DFT results

At the r2SCAN, with faces that PET-OMat relaxed and DFT didn't level, KTaN2 (space group P4/nmm) shows an E_f of a 5 nm particle (ML-relaxed slabs, no DFT relaxation) of -0.936 eV/atom.
At the DFT code (PBEsol) level, Si: silicon with 1 As and 2 Ga added, and 1 Si removed, structure 5214b2 shows an energy relative to the initial configuration of -0.02 eV.
According to r2SCAN, LaIrAl (space group Pnma) has a cell volume per atom of 21 Å³ per atom.
At the VASP (PBE, half hole) level, a surface with H3C–Si(NH)–O–Si(O)–OCH3 dimers, strained by +1.5% shows a N 1s XPS peak shift of -1.77 eV and a Si 2p core-level shift of the right atom of 2.02 eV.
According to r2SCAN+rVV10, the (111) face of LaSnTe3 (space group P4/nmm) has a surface energy per unit area of 0.4 J/m^2.
According to r2SCAN, the (100) face of half-Heusler YNiSb (another cut, no spin) (remark: may be polar) has a surface energy per unit area of 1.3 J/m^2.
At the DFT code (PBEsol) level, MgO: MgO with 1 C, 1 O and 3 H added, and 1 Mg removed, in charge state +1, structure 0f4af7 shows an energy relative to the initial configuration of 0.02 eV.
According to r2SCAN+rVV10, Tl2AgI3 (space group R-3) has a density of 7.23 g/cm3, an energy above the lowest-energy combination of other phases of -8 meV/atom and a cohesive energy of 2.63 eV/atom.
At the r2SCAN level, LaNb2N4 (space group C2/m) shows a density of 6.28 g/cm3, an energy above the lowest-energy combination of other phases of 85 meV/atom, a cohesive energy of 6.41 eV/atom and a DOS(EF) of 0.30 per eV per atom.
According to VASP (PBEsol), Si doped with 4×10¹⁴ cm⁻³ Al under +0.15% strain (remark: the next with an even envelope) has a level spacing ΔE (ground to next level) of 9.54 meV.
According to r2SCAN, the (010) face of Ca2DySi3 (space group Cmcm) has an electron work function of 1.9 eV.
According to r2SCAN, InHf3N2 (space group P6_3/mmc) (no spin) has an enthalpy of formation of -1.4 eV/atom.
According to our DFT code (PBE-D3), SiMe3(NMe2), 200 °C has an E_saddle (oxide) of 0.20 eV and an energy change for the reaction on oxide of -0.72 eV.
At the PBE level, the (10-17) face of AcThN2 (space group R-3m) shows an electron work function of 2.2 eV.
According to r2SCAN, LaGeSbO6 (space group P312) has an enthalpy of formation of -2.4 eV/atom.
At the PBEsol level, ZrAl6 (space group Cmmm) shows a magnetic moment per atom of 0.0 μ_B/atom.
At the r2SCAN+rVV10 level, 3R-Lu2CCl2 shows a magnetic moment per atom of 0.0 μ_B/atom.
According to our DFT code (PBE-D4), Mg(fluoropyrazine)[Pt(CN)4] at +0.9% strain has a SO2 binding energy (BE) of 68.6 kJ/mol, a CO2 binding energy (BE) of 38.0 kJ/mol, a density of 1.70 g/cm3 and a diameter of the largest sphere that can pass through the pores of 4.2 Å.
At the r2SCAN+rVV10 level, ordered AuI0.5Br0.5 (space group Cmme) shows a magnetic moment per atom of 0.0 μ_B/atom.
According to r2SCAN, Sr3Pd2As2 (space group Immm) has an enthalpy of formation of -0.9 eV/atom.
According to our DFT code (PBEsol), SiC: 4H-SiC with 1 Al and 3 C added, and 3 Si removed, structure dd85b5 has an energy relative to the initial configuration of -13.09 eV.
At the r2SCAN+rVV10, harmonic level, K2Ag2ZrTe4 (space group C222) shows a r2SCAN wavenumber of the lowest Γ-point optical phonon (negative when imaginary) of 33 cm^-1, an ω_max(Γ) (r2SCAN, no LO-TO splitting) of 232 cm^-1, a lowest cell-doubling phonon frequency (r2SCAN, negative if imaginary) of 16 cm^-1, a r2SCAN imaginary soft-mode frequency (most negative value, 0 if none) of 0 cm^-1, a highest phonon frequency calculated with r2SCAN of 239 cm^-1 and a centre of gravity of the r²SCAN vibrational density of states of 101 cm^-1.
According to r2SCAN, the (10-14) surface of SrTaN2 (space group R-3m) has an electron work function of 1.5 eV.
At the r2SCAN level, KSbO3 (space group R-3) shows a density of 4.51 g/cm3, an energy above the lowest-energy combination of other phases of 6 meV/atom and a cohesive energy of 4.16 eV/atom.
At the r2SCAN level, BaTaO2N (space group P4/mmm) shows a r2SCAN-calculated ε_inf of 8.11.
At the DFT code (PBEsol) level, AlN: AlN with 1 C and 2 O added, and 2 N removed, structure 45cb59 shows an energy relative to the initial configuration of -0.28 eV.
At the r2SCAN level, rhombohedral BaTiO3 (space group R3m) shows a hole self-trapping energy of 0.29 eV and an ε_STH − ε_VBM of 1.11 eV.
At the r2SCAN+rVV10 level, CuAl3P2Se2 (space group P-4m2) shows an enthalpy of formation of -0.7 eV/atom.
According to r2SCAN+rVV10, Th3N3Te2 (space group I4/mmm) has a cell volume per atom of 23 Å³ per atom.
At the r2SCAN level, Sr2Sn (space group Pnma) shows a magnetic moment per atom of 0.0 μ_B/atom.
According to r2SCAN+rVV10, Heusler Pd2TiSn (space group Fm-3m) has a magnetic moment per atom of 0.0 μ_B/atom.
According to RPBE, Os3Ru/Os(0001) under +2% strain at 400 °C and 1 Pa (remark: counted from water less hydrogen) has an energy of adsorbed oxygen of -0.36 eV.